{"formula": "In-Ga-O in the amorphous phase (In:Ga at. ratio 3:1)", "case": "In atom (bonded to 5 O and 1 H; to 5 O without the defect; 2.26 Å from the defect) at an O vacancy holding one H (charge +1; as H on metal; the missing O was bonded to 4 In; nearest metals In at 2.2 Å, In at 2.3 Å, In at 2.3 Å, In at 2.4 Å and In at 3.6 Å)", "xc": "r2SCAN", "remark": "not checked against measurements; a learned potential made the glass; without the cell's charged background, about 0.2 eV higher per unit of positive charge; with the core hole its sign may differ", "initial-state In 1s core-level binding energy shift relative to the In average in the defect-free film [eV]": 0.02, "ΔEB(In 1s, initial state) with respect to the same site in the defect-free cell [eV]": -0.10}
{"formula": "rutile TiO2", "sg": "P42/mnm", "case": "Rh on Ti's site, charge +1, spin 1, about Cs symmetry, nucleus: O with 1 Rh at 1.96 Å and 2 Ti at 1.96 to 2.00 Å, 1.96 Å from the atom with the most spin, mean of 4 alike", "xc": "r²SCAN on HSE06 geometries", "remark": "in a test radical the isotropic part was over 25% off the all-electron value", "¹⁷O isotropic hyperfine coupling constant [MHz]": -6.41, "anisotropic part b of the ¹⁷O hyperfine interaction (A∥ = a_iso + 2b) [MHz]": -8.13}
{"formula": "gaseous Mo(NH2O)(acac)2(OH)", "case": "acac: acetylacetonate", "xc": "ωB97X-D3(BJ)", "μ_tot [D]": 1.77}
{"formula": "V_O–H pair near the amorphous SiO₂/β-Ga₂O₃(-201) heterointerface", "case": "depth 1.0 Å in β-Ga₂O₃ (from interface 1)", "xc": "HISS", "remark": "one site in one model; a metastable level in HSE06; the same calculation in HSE06 missed its lab check", "Fermi-level position of the 0/-1 charge-state crossover above the β-Ga₂O₃ VBM [eV]": 5.06}
{"formula": "Ti replacing Si at the coincidence-lattice interface between Ru(0001) and Si-terminated CoSi₂(111)", "case": "0.86 nm² of interface per solute atom, supercell with 7:13 surface cells, rotation angle 5.2°, in-plane strains in Ru of 2% and 2%", "xc": "RPBE", "remark": "the same calculation in r2SCAN missed its lab check; an idealized interface, with no sites tried inside the Ru; the conductor would break within itself first", "change in Griffith work of interfacial separation per solute atom (Rice-Wang, negative if embrittling), solute on the ruthenium fracture surface [eV]": 1.87}
{"formula": "Hf", "sg": "P6₃/mmc", "case": "substitutional Au impurity", "xc": "PBEsol on r²SCAN geometries", "remark": "not checked against measurements", "dissolution energy of Au, referenced to bulk Au [eV]": -0.64}
{"formula": "a-InGaZnO (In:Ga:Zn = 1:3:6)", "case": "In atom (bonded to 6 O; 2.80 Å from the defect) at interstitial H (charge +1; as a hydroxyl; nearest metals Zn at 2.4 Å, Zn at 2.4 Å, Zn at 2.5 Å, In at 2.8 Å and Ga at 2.8 Å)", "xc": "HSE06 on r²SCAN geometries", "remark": "such values missed their lab check, which had only other elements; a learned potential made the glass; includes a lasting rearrangement of the glass", "¹¹⁵In C_Q [MHz]": -82}
{"formula": "Si(100)-2×1 surface saturated with H–Si–Si–OH dimers, all oriented the same way within a row", "case": "Cl atom (bonded to Ga; one of 3 alike) of intact adsorbed GaCl3, adsorbate coverage of 0.85 per nm²", "xc": "r²SCAN ΔSCF on r²SCAN+rVV10 geometries", "remark": "its lab check passed, but had no case like this; the surface is metastable, as it has a lower form", "EB(Cl 2p3/2) (adsorbate-free surface E_vac = 0, calibrated to one experimental line) [eV]": 203.57}